DFT results

polar orthorhombic hafnium dioxide (No. 29), yttrium-fluorine pair (Y(Hf)–F(O)), charge +1, spin 1/2, on the O site with 3 Hf at a mean 2.10 Å, about C1 symmetry, nucleus: Hf with 7 O at 2.09 to 2.23 Å, 2.12 Å from the atom with the most spin
functional: PBEsol on HSE06 geometries
remark: the electron may be partly the host's own
net spin on the atom (in its Voronoi cell): -0.008 electrons

4H-SiC (P63mc), Al on Si's site next to Cl on C's site, 4H polytype, charge +1, spin 1/2, on the hexagonal site of C and the hexagonal site of Si, about Cs symmetry, nucleus: Si with 4 C at 1.88 to 1.90 Å and 1 Si at 2.62 Å, 2.62 Å from the atom with the most spin, mean of 2 alike
functional: DFT-HSE06
net spin on the atom (in its Voronoi cell): 0.051 electrons
net s spin on the atom (in its PAW sphere): 0.003 electrons
net p spin on the atom (in its PAW sphere): 0.002 electrons
net d spin on the atom (in its PAW sphere): 0.013 electrons